Simulation summary

Crystal; Space group; System; Method; Remark; E_f [eV/atom]
MnCo2Pt9; P4/mmm; -; HSE; -; -0.46
Sn4GeSi7; P3m1; -; r²SCAN; -; 0.18
ordered Si0.5Ge0.1Sn0.4; R3m; -; GGA-PBEsol; -; 0.11
KBiCl6; R-3m; -; HSE; -; -0.89
Zr6CoSe2; P-62m; -; GGA-PBEsol; -; -0.80
Sn6H16O4P2; P-1; -; vdW-DF-cx; doubtful: it includes the strain energy of another functional's geometry; -0.23
Zr5TiGa2C2; Amm2; -; AM05; doubtful: it includes the strain energy of another functional's geometry; -0.70
CsBe4Sb3; P4/mmm; -; r²SCAN; -; -0.01
CrFePt6; P4/mmm; -; GGA-PBEsol; -; -0.19
wilkmanite (Ni3Se4); -; -; GGA-PBEsol; -; -0.33
SrHg2P2; P-3m1; -; r2SCAN+rVV10; doubtful: it includes the strain energy of another functional's geometry; -0.46
ordered GeS0.2Se0.8; I4/m; -; r²SCAN; -; -0.14
Sr2ScAgO6; Fm-3m; -; GGA-PBEsol; -; -2.08
C3S2; Cmce; -; HSE06+D3(BJ); doubtful: it includes the strain energy of another functional's geometry; 0.66
Ru3GaGe2; P6/mmm; P6/mmm order with 30% unlike pairs; HSE; doubtful: it includes the strain energy of another functional's geometry; -0.06
Ga7P4Sb3; R3m; -; TPSS; doubtful: it includes the strain energy of another functional's geometry; -0.21